First-principles data

According to PBE+D3(BJ), an ultrathin sheet of tungsten disulphide (WS$_{2}$) (two layers, parallel, S over W) (remark: doubtful) has an electron affinity of 3.92 eV.
At the PBE+D3(BJ) level, an ultrathin sheet of Bi$_{2}$SeTe$_{2}$ (two layers, turned 180°, Te over Te) shows an electron affinity of 4.47 eV.
At the LDA level, an ultrathin sheet of ordered In$_{0.5}$Ga$_{0.5}$S (two layers, turned 180°, S over a hollow) (remark: doubtful) shows an electron affinity of 4.57 eV.
According to vdW-DF-cx, an ultrathin sheet of molybdenum ditelluride (MoTe$_{2}$) (two layers, turned 180°, Te over Te) has an electron affinity of 3.88 eV.
At the PBE+D3(BJ) level, an ultrathin sheet of Hf$_{2}$N$_{2}$IBr (two layers, parallel, I over Hf) (remark: doubtful) shows an electron affinity of 4.74 eV.
According to rSCAN, an ultrathin sheet of HfSSe (two layers, parallel, S over S) (remark: doubtful) has an electron affinity of 5.15 eV.
According to HSE06@PBE, an ultrathin sheet of SnBiSbTe$_{4}$ (two layers, turned 180°, Te over a deeper Te) (remark: doubtful) has an electron affinity of 4.11 eV.
At the LDA level, an ultrathin sheet of tin(IV) sulfide (SnS$_{2}$) (two layers, parallel, S over a deeper S) shows an electron affinity of 5.41 eV.
At the r2SCAN+rVV10 level, an ultrathin sheet of ordered GaTe$_{0.5}$Se$_{0.5}$ (two layers, turned 180°, Te over a hollow) (remark: doubtful) shows an electron affinity of 4.46 eV.
According to HSE03, an ultrathin sheet of titanium(IV) sulfide (TiS$_{2}$) has an electron affinity of 5.55 eV.
According to PBE+D3(BJ), an ultrathin sheet of ordered In$_{0.5}$Ga$_{0.5}$O (two layers, turned 180°, O over a hollow) (remark: doubtful: the smearing may have much effect on the result) has an electron affinity of 7.19 eV.
At the LDA level, an ultrathin sheet of ZrSSe (two layers, turned 180°, S over Se) (remark: doubtful) shows an electron affinity of 5.69 eV.
At the PBE+D3(BJ) level, a sheet of InSbTe3 (remark: doubtful) shows an electron affinity of 4.51 eV.
At the rSCAN level, an ultrathin sheet of hafnium diselenide (HfSe$_{2}$) shows an electron affinity of 5.53 eV.
At the SCAN level, an ultrathin sheet of cadmium(II) chloride (CdCl$_{2}$) (two layers, parallel, Cl over Cl) shows an electron affinity of 4.00 eV.
According to HSE06, an ultrathin sheet of gallium(II) selenide (GaSe) (two layers, turned 180°, Se over Se) has an electron affinity of 3.54 eV.
According to r2SCAN+D3(BJ), a sheet of InS (two layers, turned 180°, S over a hollow) has an electron affinity of 4.63 eV.
According to HSE06@PBE, an ultrathin sheet of molybdenum diselenide (MoSe$_{2}$) has an electron affinity of 3.35 eV.
At the PBE level, an ultrathin sheet of tungsten diselenide (WSe$_{2}$) (two layers, turned 180°, Se over a hollow) shows an electron affinity of 3.53 eV.
According to HSE06, an ultrathin sheet of Zn$_{2}$PBr (two layers, parallel, Br over Zn) (remark: doubtful) has an electron affinity of 3.56 eV.
According to PBE+D3(BJ), an ultrathin sheet of molybdenum(IV) sulfide (MoS$_{2}$) (two layers, parallel, S over a hollow) (remark: doubtful) has an electron affinity of 4.16 eV.
According to HSEsol, an ultrathin sheet of magnesium dichloride (MgCl$_{2}$) has an electron affinity of 1.86 eV.
At the LDA level, an ultrathin sheet of gallium(II) sulfide (GaS) (two layers, turned 180°, S over Ga) shows an electron affinity of 4.13 eV.
According to r2SCAN+rVV10, a sheet of WSSe (two layers, parallel, Se over a hollow) (remark: doubtful) has an electron affinity of 4.63 eV.